[HSE] CsF5Pb2 (I4/mmm, No. 139), neutral fluorine vacancy defect (v_F) (2-fold site), 32-atom cell, from the pure elements: ΔEf = 5.07 eV
[GGA-PBEsol] GaPRu2 (P4/mmm, No. 123), neutral ruthenium vacancy defect (v_Ru), 32-atom cell, from the pure elements: ΔEf = 1.50 eV
[SOGGA] Fe2Pt5Ni5 (C2/m), neutral Pt vacancy (next to 8 Ni and 4 Pt), 36-atom cell, from the pure elements (remark: doubtful: it includes the strain energy of another functional's geometry): ΔEf = 2.25 eV
[PET-OMat-S (machine-learned potential)] La2Au3GaAl4 (P-4m2), neutral Al-on-La antisite, 30-atom cell, from the pure elements: ΔEf = 3.34 eV
[vdW-DF-cx] Mo3ReS4Se4 (Pmm2, No. 25), neutral selenium vacancy defect (v_Se) (next to 1 Mo and 2 Re), 24-atom cell, from the pure elements (remark: doubtful: it includes the strain energy of another functional's geometry): ΔEf = 1.97 eV
[r²SCAN] InSe3Sn, neutral tin antisite on the selenium site (Sn_Se) in a sheet, 30-atom cell, from the pure elements: ΔEf = 0.81 eV
[r2SCAN+rVV10] Br2FY, neutral fluorine vacancy defect (v_F) in a sheet, 36-atom cell, from the pure elements (remark: doubtful: it includes the strain energy of another functional's geometry): ΔEf = 6.97 eV
[r2SCAN+SOC] Sn2Ge5Si5 (P-4m2), neutral Cu interstitial, 48-atom cell, from the pure elements (remark: doubtful: it includes the strain energy of another functional's geometry): ΔEf = 1.63 eV
[optPBE-vdW] Co3Ni5 (Pmm2), neutral Co vacancy (site 3 of 3), 32-atom cell, Co-rich (remark: doubtful: it includes the strain energy of another functional's geometry): ΔEf = 1.37 eV
[GGA-PBEsol] GaLa2Ni2 (Cmmm, No. 65), neutral lanthanum vacancy defect (v_La), 30-atom cell, from the pure elements: ΔEf = 3.19 eV
[SOGGA] CsCu4Se3 (P4/mmm, No. 123), neutral selenium vacancy defect (v_Se) (4-fold site), 32-atom cell, from the pure elements (remark: doubtful: it includes the strain energy of another functional's geometry): ΔEf = 2.53 eV
[rVV10] ordered GaSe0.75S0.25 (Pmn2_1, No. 31), neutral selenium vacancy defect (v_Se) (site 2 of 3), 32-atom cell, from the pure elements: ΔEf = 2.58 eV
[PET-OMat-S (machine-learned potential)] Cd4HgS6Zn (P3m1, No. 156), neutral sulfur vacancy defect (v_S) (site 2 of 6), 36-atom cell, from the pure elements: ΔEf = 2.75 eV
[PET-OMAD-S (machine-learned potential)] Al6Sr5 (P-6m2, No. 187), neutral strontium vacancy defect (v_Sr) (14-fold site), 33-atom cell, Al-rich: ΔEf = 1.20 eV
[r2SCAN+rVV10] ordered TiSi0.5Ge1.5 (C222, No. 21), neutral silicon vacancy defect (v_Si), 36-atom cell, from the pure elements (remark: doubtful: it includes the strain energy of another functional's geometry): ΔEf = 1.97 eV
[r2SCAN+SOC] As4GeS3Y8 (R-3m, No. 166), neutral boron interstitial defect (B_i), 32-atom cell, from the pure elements (remark: doubtful: it includes the strain energy of another functional's geometry): ΔEf = 2.68 eV
[r2SCAN+D3(BJ)] ordered Ba2.5Sr2.5Mg (C2/m, No. 12), neutral magnesium vacancy defect (v_Mg), 36-atom cell, from the pure elements: ΔEf = 0.65 eV
[PET-OMat-S (machine-learned potential)] As3La8PS4 (R-3m, No. 166), neutral hydrogen interstitial defect (H_i), 32-atom cell, from the pure elements: ΔEf = 0.14 eV
[HSE] Zn4S3Te (Cm), neutral Te vacancy (site 1 of 2), 32-atom cell, from the pure elements: ΔEf = 2.84 eV
[HSE] IrO4Ti (Pmn2_1, No. 31), neutral iridium vacancy defect (v_Ir), 48-atom cell, from the pure elements (remark: doubtful: it includes the strain energy of another functional's geometry): ΔEf = 4.22 eV
[MACE-MPA-0+D3(BJ) (machine-learned potential)] BrCl3Ta (Immm, No. 71), neutral bromine interstitial (Br_i), 30-atom cell, from the pure elements: ΔEf = 0.40 eV
[TM] AgSe3SrY (C2/m, No. 12), neutral argon interstitial defect (Ar_i), 36-atom cell, from the pure elements (remark: doubtful: it includes the strain energy of another functional's geometry): ΔEf = 1.56 eV
[BEEF-vdW] PRuSb (Pmn2_1, No. 31), neutral ruthenium vacancy defect (v_Ru), 24-atom cell, from the pure elements: ΔEf = 3.02 eV
[r2SCAN+rVV10] CrMg6O8V (P4/mmm, No. 123), neutral magnesium vacancy defect (Va_Mg) (site 1 of 3), 32-atom cell, from the pure elements: ΔEf = 1.35 eV
[r2SCAN+D3(BJ)] MoNb2S8Ta (Cm, No. 8), neutral tantalum antisite on the niobium site (Ta_Nb) (site 1 of 2), 24-atom cell, from the pure elements: ΔEf = -0.01 eV
[r2SCAN+rVV10] Si8TiV2Zr (P1, No. 1), neutral vanadium vacancy defect (Va_V) (10-fold site), 36-atom cell, from the pure elements (remark: doubtful: it includes the strain energy of another functional's geometry): ΔEf = 1.55 eV
[GGA-PBEsol] AuInNiRh (F-43m, No. 216), neutral gold antisite on the nickel site (Au_Ni), 32-atom cell, from the pure elements: ΔEf = 0.17 eV
[SG4] Ca2Mg9Sr (R-3m, No. 166), neutral strontium antisite on the magnesium site (Sr_Mg) (site 2 of 3), 48-atom cell, from the pure elements (remark: doubtful: it includes the strain energy of another functional's geometry): ΔEf = 0.64 eV
[r²SCAN] K4O5Rh (I4, No. 79), neutral oxygen vacancy defect (v_O) (site 1 of 2), 30-atom cell, from the pure elements: ΔEf = 0.86 eV
[GGA-PBEsol] MgPt2Si2Sr (P-3m1, No. 164), neutral silicon vacancy defect (v_Si), 54-atom cell, from the pure elements (remark: doubtful): ΔEf = 1.60 eV
[r²SCAN] K2O5S2 (P2_1/m, No. 11), neutral potassium vacancy defect (v_K) (site 2 of 2), 36-atom cell, from the pure elements: ΔEf = 4.47 eV
[r²SCAN] SnGe4Si (Cm), neutral Ge-on-Sn antisite (next to 2 Ge and 2 Si), 36-atom cell, from the pure elements (remark: doubtful: it includes the strain energy of another functional's geometry): ΔEf = -0.16 eV